DFT (LDA) run on GaAlBSbP2 (C2) finished: ΔH_mix relative to GaAlBP3 (Imm2) and GaAlBSb3 (Imm2) = 71.21 meV atom⁻¹